First-principles data

We ran r2SCAN on interstitial F at the coincidence interface of tetragonal MoSi2(110) with bcc Ta(110) (A = 1.06 nm² per solute, coincidence lattice of 3:7 surface meshes, azimuthal rotation 24.7°, Ta strained by 1.4% and -3.1%) (remark: not checked against measurements; an idealized interface, with no sites tried inside the Ta) and found that its segregation energy from an interstitial site in bulk MoSi2 (negative if bound) (most stable site) is -4.12 eV.
We ran RPBE on interstitial B at the coincidence interface of tetragonal MoSi2(110) with β-Si3N4(0001) (area per solute 0.53 nm², supercell with 3:1 surface cells, rotation angle 29.9°, in-plane strains in Si3N4 of 3.1% and 2.8%) (remark: not checked against measurements; an idealized interface, with no sites tried inside the Si3N4) and found that its segregation energy from an interstitial site in bulk MoSi2 (negative if bound) (most stable site) is -2.88 eV.